Computed values

Task: estimate the DFT (r2SCAN) result for W2NbSb (#131).
Answer: bulk resistivity at room temperature 20.9 μΩ-cm

Q: What does DFT (PBEsol) give for Ta2VB4 (#71)?
A: The bulk resistivity at room temperature is 12.6 μΩ-cm.

Task: estimate the DFT (PBEsol) result for La3CoAl3Si2 (P-62m).
Answer: bulk resistivity at room temperature 56.4 μΩ-cm

Q: What does DFT (PBEsol) give for PtNi3Ge2Si2 (#38)?
A: The bulk resistivity at room temperature is 15.5 μΩ-cm.